DFT results

Within HSE06@PBE, hafnium tetrachloride (HfCl4) (P2/c, #13) ((001) plane strained biaxially by -2%) is found to have a calculated smallest direct gap of 5.385 eV.
orthorhombic lead zirconium oxide was studied in GW (G0W0 from r2SCAN), where its calculated smallest direct gap equals 3.728 eV.